NaSbBr2F2 (space group P-1) / r²SCAN, on the structure from r²SCAN, of the electrons alone, at long wavelengths / refractive index from the r2SCAN meta-GGA 1.884 / birefringence Δn (r2SCAN) 0.416
zinc cyanamide (ZnCN$_{2}$) (space group #119) / r²SCAN, on the structure from HSE06, of the electrons alone, at long wavelengths / refractive index from the r2SCAN meta-GGA 1.852 / birefringence Δn (r2SCAN) 0.588
LiZr$_{3}$PO$_{5}$ (space group #156) / r²SCAN, on the structure from HSE06, of the electrons alone, at long wavelengths / refractive index from the r2SCAN meta-GGA 2.749 / birefringence Δn (r2SCAN) 0.552
antimony trichloride (SbCl$_{3}$) (space group #194) / r²SCAN, on the structure from HSE06+D3, of the electrons alone, at long wavelengths / refractive index from the r2SCAN meta-GGA 1.914 / birefringence Δn (r2SCAN) 0.663
Mg$_{8}$H$_{15}$F (space group #8) / r²SCAN, on the structure from HSE06, of the electrons alone, at long wavelengths / refractive index from the r2SCAN meta-GGA 1.559 / birefringence Δn (r2SCAN) 0.200
CdAsP (space group #24) / r²SCAN, on the structure from HSE06, of the electrons alone, at long wavelengths / refractive index from the r2SCAN meta-GGA 3.311 / birefringence Δn (r2SCAN) 0.420